aluminum rubidium sulfate (RbAl(SO4)2) (P-3) by r2SCAN+rVV10 => modulus of elasticity in shear 35 GPa, Young modulus 79 GPa
BaMgGe (P4/nmm) by r2SCAN+rVV10 => modulus of elasticity in shear 25 GPa, Young modulus 62 GPa
Li3OsIr2 (P6_3/mmc) by DFT (r2SCAN) => modulus of elasticity in shear 70 GPa, Young modulus 184 GPa
ScNi3B2 (P6222) by DFT (r2SCAN) => modulus of elasticity in shear 92 GPa, Young modulus 242 GPa
half-Heusler VRuSb (F-43m) by r2SCAN+rVV10 => modulus of elasticity in shear 55 GPa, Young modulus 149 GPa
TiVN2 (R-3m), no spin by DFT-PBE => modulus of elasticity in shear 182 GPa, Young modulus 453 GPa
CeTcFeB6 (Imm2) by DFT (r2SCAN) => modulus of elasticity in shear 176 GPa, Young modulus 429 GPa
Na2FeN2 (Ibam) by DFT (r2SCAN) => modulus of elasticity in shear 25 GPa, Young modulus 66 GPa
sodium beryllium borate fluoride (NaBe2(BO3)F2) (R32) by r2SCAN+rVV10 => modulus of elasticity in shear 47 GPa, Young modulus 112 GPa
Rb2NaAu3Bi2 (P21/m) by r2SCAN+rVV10 => modulus of elasticity in shear 9.2 GPa, Young modulus 24.2 GPa
Li2Ca3Zn2As4 (P-3m1) by r2SCAN+rVV10 => modulus of elasticity in shear 41 GPa, Young modulus 100 GPa
CsCoSnO4 (Pmmn) by r2SCAN+rVV10 => modulus of elasticity in shear 35 GPa, Young modulus 92 GPa
InCrO3 (Pnma) by DFT-PBE => modulus of elasticity in shear 85 GPa, Young modulus 221 GPa
Y2NiPt (Pmc21) by DFT (r2SCAN) => modulus of elasticity in shear 26 GPa, Young modulus 72 GPa
SrAu2F8 (I422) by DFT (r2SCAN) => modulus of elasticity in shear 13 GPa, Young modulus 34 GPa
ThCoSn (P-62m) by DFT (r2SCAN) => modulus of elasticity in shear 52 GPa, Young modulus 137 GPa